First-principles data

Formula  Case  Functional  Remark  Ligand-uptake reaction energy [eV]
bare a-HfO2  reaction Hf(acac)3* + Hacac(g) → Hf(acac)4* + H* (on O) at a top Hf atom (originally bonded to 5 O), A = 1.19 nm² per surface cell  HSE06-D3(BJ)//r²SCAN+rVV10  not checked against measurements; a state may be metastable; crowded by its periodic images; one patch of a glass that a learned potential made  -0.68
surface-fluorinated α-Al2O3(0001), 10.2 F nm⁻²  reaction AlCl2* + F* + SiCl4(g) → AlCl3* + SiFCl3(g) at a top Al atom (originally bonded to 3 F and 3 O), reconstructed surface, 1.37 nm² cell  RPBE//r²SCAN+rVV10  not checked against measurements; a state may be metastable; the starting site has a lower form; the surface has many rebuilt forms, and lower ones may exist  0.12
alpha-AlF3 (01-12), 5-fold coordinated site  reaction Al* + F* + HCl(g) → AlCl* + HF(g) at a top Al atom (originally bonded to 5 F), A = 1.92 nm² per surface cell  RPBE//r²SCAN+rVV10  not checked against measurements; a state may be metastable  1.16